Calculated properties

Q: What does SevenNet-0 (machine-learned potential) give for NiCoBaAs<sub>2</sub> (I-4m2)?
A: The elastic constant C44 is 24.40 GPa, the Poisson's ratio (Hill average) is 0.364, the longitudinal speed of sound in a polycrystal is 3.806 km/s, the transverse speed of sound in a polycrystal is 1.762 km/s and the elastic Debye temperature is 217.1 K.

Q: What does CHGNet 0.3.0 (machine-learned potential) give for PtNi (R-3m) (+0.75% biaxial strain in the (10-10) plane) (remark: without LO-TO splitting)?
A: The top optical phonon is 201 cm-1.